## monoclinic zirconia, oxygen-site vacancy (VO), charge +1, spin 1/2, on the O site with 3 Zr at a mean 2.09 Å, about C1 symmetry, nucleus: Zr with 6 O at 2.04 to 2.26 Å, with the most spin
r²SCAN on HSE06 geometries results
remark: hardly checked against measurements for such a metal; the orbital term is left out, and may be large; the isotropic part lacks core polarization; in a test radical the isotropic part was over 25% off the all-electron value
axial ⁹¹Zr hyperfine coupling b (A∥ = a + 2b): -13.0 MHz